DFT results

Task: estimate the r²SCAN result for L21 Co₂MnSi.
Answer: maximum on-site magnetic moment 3.08 μB, magnetisation μ0M 1.34 T, absolute DOS spin polarization at EF 100 % and energetic preference for ferromagnetism over the lowest-lying alternative ordering 182 meV per magnetic atom
In experiments on Co2MnSi (Fm-3m), the ordered moment is 3.57 μB (Heusler, for Mn) and the saturation magnetisation is 1.27 T (full Heusler).

Q: What does r²SCAN give for the hexagonal CoNiGe(0001) surface (space group P6₃/mmc, no. 194) (remark: perhaps lowered by a distortion)?
A: The surface energy σ is 1.41 J/m².

Task: estimate the r²SCAN result for trigonal WMo₆Re₂C₉ (space group P321, no. 150).
Answer: ΔEf -0.14 eV atom⁻¹

Task: estimate the r²SCAN result for the orthorhombic CoPd₅Sb₃(102) surface (space group Amm2, no. 38) (nonmagnetic calculation).
Answer: surface energy σ 0.83 J/m²

Q: What does r²SCAN+rVV10 give for monoclinic RhVS₄ (space group P2₁/m, no. 11)?
A: The ΔEf is -0.72 eV atom⁻¹.

Q: What does r²SCAN give for VWNi2 (space group P21/m)?
A: The ΔEf is -0.13 eV atom⁻¹.

Q: What does r²SCAN+rVV10 give for monoclinic Sc₂Ge₂Te₅ (space group C2/m, no. 12)?
A: The D_calc is 5.60 g/cm^3, the E_hull (compound itself excluded from the hull) is 52 meV/atom and the crystal binding energy relative to isolated atoms is 4.01 eV atom⁻¹.

Q: What does r²SCAN+rVV10 give for rhombohedral CuInSn₂SiN₄ (space group R3m, no. 160)?
A: The D_calc is 5.67 g/cm^3, the E_hull (compound itself excluded from the hull) is 340 meV/atom, the crystal binding energy relative to isolated atoms is 4.24 eV atom⁻¹ and the Fermi-level density of states is 0.20 per eV per atom.